Computed values

compound  symmetry  system  theory  remark  result
gallium phosphide  -  gallium on the phosphorus site, net charge 0, S = 1 spin state, roughly trigonal (C_3v)  DD-PBE0 on HSE06 geometries  the ground state is unsure  net spin on all the Ga atoms 1.26 electrons; net spin on all the P atoms 0.73 electrons
gallium nitride  -  rhenium atom occupying a gallium lattice site, net charge +3, electron spin 1/2, roughly Cs local symmetry  HSE  -  net spin on all the Ga atoms 0.10 electrons; net spin on all the N atoms 0.25 electrons; net spin on all the Re atoms 0.65 electrons
IGZO  P2/m  lithium atom occupying a zinc lattice site neighboring a magnesium atom occupying a zinc lattice site, row-ordered Ga/Zn, q = 0, S = 1/2, approximately C1 symmetry  DD-PBE0 on HSE06 geometries  -  net spin on all the Ga atoms -0.01 electrons; net spin on all the In atoms 0.00 electrons; net spin on all the Li atoms -0.01 electrons; net spin on all the Mg atoms 0.00 electrons; net spin on all the O atoms 1.02 electrons; net spin on all the Zn atoms 0.00 electrons
HZO  Pc  gallium atom occupying a hafnium lattice site neighboring a vacant oxygen site, ferroelectric orthorhombic phase with alternating (001) planes of Hf and Zr, q = +2, S = 1/2, at the O site neighboring 2 Hf and 1 Zr at 2.11 Å on average, near-C1 symmetry  DD-PBE0 on HSE06 geometries  -  net spin on all the Ga atoms -0.01 electrons; net spin on all the Hf atoms -0.01 electrons; net spin on all the O atoms 1.03 electrons; net spin on all the Zr atoms -0.02 electrons